[r²SCAN+rVV10] bare NiSi(010), in the setting Pnma, whose b is the shortest axis, W atom (bonded to 6 C) of intact adsorbed W(CO)6, coverage 0.89 per nm² (remark: the thin slab distorts; the surface is metastable, as it has a lower form; a bond of the surface opens): shortest W–C bond length = 1.99 Å, longest W–C bond length = 2.36 Å, Δz above the uppermost heavy atom of the adsorbate-free surface = 2.5 Å
[r²SCAN+rVV10] bare Co(0001) slab, W atom (in C5O5W; bonded to 5 C, and to 3 Co of the surface) of reacted W(CO)6 (split into C5O5W (on Co) and CO (on Co)), surface coverage 1.19 nm⁻² (remark: other products may be lower): shortest W–C bond length = 2.01 Å, longest W–C bond length = 2.16 Å, shortest W–Co_surf bond distance = 2.52 Å, W-Co bond length to surface (max) = 2.90 Å, Δz above the uppermost heavy atom of the adsorbate-free surface = 2.2 Å
[r²SCAN+rVV10] Ru(0001)-p(2×2)-O (θ = 1/4, hcp sites), W atom (bonded to 6 C, and to 3 Ru of the surface) of intact adsorbed W(CO)6, surface coverage 0.99 nm⁻² (remark: at best metastable, as a reacted form is lower): shortest W–C bond length = 2.06 Å, longest W–C bond length = 2.09 Å, W–Ru(surf) bond length = 2.82 Å, Δz above the uppermost heavy atom of the adsorbate-free surface = 1.4 Å
[r²SCAN+rVV10] bare NiAl (110) substrate, W atom (bonded to 6 C) of intact adsorbed W(CO)6, surface coverage 1.08 nm⁻² (remark: at best metastable, as a reacted form is lower): shortest W–C bond length = 2.01 Å, longest W–C bond length = 2.20 Å, Δz above the uppermost heavy atom of the adsorbate-free surface = 2.5 Å